{"formula": "α-quartz O2Si", "sg": "P3_221", "case": "nitrogen-magnesium pair (NO–MgSi), charge 0, spin 1/2, about C1 symmetry, nucleus: Mg with 3 O at 1.84 to 2.30 Å and 1 N at 2.10 Å, part of the defect, 2.1 Å from the atom with the most spin", "xc": "r2SCAN on HSE06 geometries", "²⁵Mg NQCC [MHz]": -21.2, "site spin magnetisation (Voronoi-cell integration) [electrons]": -0.001}